- thortveitite-type Sc₂Si₂O₇, +1.2% biaxial strain in the (001) plane: r²SCAN longest O–neighbour distance in the first coordination sphere 1.634 Å, (001) out-of-plane strain -1.191 %